Computed values

According to GGA-PBE, HfTiS4 (010) [Pc, monoclinic] (11.9 Å slab) has an EA of 5.45 eV.

According to r2SCAN+SOC, neutral H in an interstitial position (H_i) in W3MoSi8 [C2/m, monoclinic] (36 atoms per supercell, pure elements as reference) (remark: doubtful: it includes the strain energy of another functional's geometry) has an E_f of 1.57 eV.

At the PET-OMAD-S (machine-learned potential) level, AlInGaSb3 [P1] shows a heat of formation of -0.10 eV/atom.

At the GGA-PBE level, CaMn5S6 [C2/m, monoclinic] (remark: not the ground state) shows a V/N of 18.1 A^3/atom.

At the r2SCAN+D4 level, Hg2Ga2Se3Te [P3m1] shows a density of states within about 0.4 eV of the Fermi energy of 0.419 states/eV per atom.

At the HSE level, the (110) surface of half-Heusler ScPdSb [F-43m] (11.1 Å film) shows a theoretical E_g^dir of 0.310 eV.

At the rSCAN level, the (11-20) surface of BeZnO2 [P3m1] (7.4 Å film) shows an EA of 3.39 eV.

According to GGA-PBE, FeCoB2 (010) [P2_1/m, monoclinic] (7.5 Å slab) has a vacuum work function of 5.07 eV.

At the r2SCAN+rVV10 level, a neutral Sn-on-S antisite defect (SnS) (next to 3 Ti) in Ti3SnS8 [P-3m1, trigonal] (36 atoms per supercell, pure elements as reference) (remark: doubtful: it includes the strain energy of another functional's geometry) shows an E_f of 1.36 eV.

At the MACE-MPA-0 (machine-learned potential) level, the (110) surface of NiFe [P4mm] (3.5 Å film) shows a specific surface energy of 2.12 J m⁻².

At the PET-MAD-S 1.6 (machine-learned potential) level, neutral interstitial C (C_i) in Zr4CN3 [Pm-3m, cubic] (32 atoms per supercell, pure elements as reference) shows an E_f of 4.13 eV.

According to PBEsol0, a neutral O monovacancy (VO) (next to 1 Ge, 1 Si and 1 Sn) in Sn2SiGeO8 [Immm, orthorhombic] (cell size N_atoms = 24) has a theoretical HOMO-LUMO gap of 3.322 eV.

According to PBE+D3(BJ), γ-InSe [R3m] has a theoretical energy band gap of 0.30 eV. In experiments on it, the band gap is 1.25 eV (γ, single crystal, 298 K, PL peak energy, exfoliated multilayer flake about 20 nm thick, photoluminescence).

At the GGA-PBEsol level, a Si substitutional on As (SiAs) in In5GaN4As2 [P31m, trigonal] (sublattice concentration 1/6) (remark: doubtful) shows a total magnetization of the cell of 0.245 Bohr magnetons and a largest local magnetic moment (spin contribution) of 0.028 Bohr magnetons.

According to GGA-PBE, a neutral Si monovacancy (VSi) (site 4 of 4) in Ti8Si5Ge3 [P2/m, monoclinic] (32 atoms per supercell, pure elements as reference) (remark: doubtful: it includes the strain energy of another functional's geometry) has an E_f of 1.92 eV.

At the GGA-PBE level, a (110) thin film of TiO2 (roughly 8 angstroms thick) shows an ionisation energy of 6.93 eV.

At the GGA-PBE level, SnSiS4 [I-4, tetragonal] shows a V/N of 26.7 A^3/atom.

According to GGA-PBE, a (110) slab of beta-brass (CuZn) (4.2 Å slab) has a mean NN distance of 2.586 Å, a film thickness measured between the outermost atomic centers of 2.415 Å and a shortest interatomic distance of 2.586 Å.

According to GGA-PBEsol, MnP-type WP (100) (8.6 Å slab) has a vacuum work function of 5.02 eV.

At the PBE+D3(BJ) level, a two-dimensional (2D) nanosheet of 2H-VS2 [P6_3/mmc, hexagonal] (1-layer) shows an ionisation energy of 5.94 eV.

At the DFT-LDA level, YAgSe2 (11-20) [P3m1, trigonal] (8.3 Å slab) shows an EA of 3.73 eV.

At the DFT-LDA level, MoSi2-type Ti2Zn (001) [I4/mmm, tetragonal] (5.4 Å slab) (remark: doubtful: it includes the strain energy of another functional's geometry) shows a specific surface energy of 2.79 J m⁻².

At the TPSS level, Ga substituting for Al in NaAlSi [P4/nmm] (1 in 8) shows a density of states within about 0.4 eV of the Fermi energy of 0.151 states/eV per atom.

According to r2SCAN+rVV10, NiZnAl4 (100) [I422, tetragonal] (15.1 Å slab) has a vacuum work function of 4.41 eV.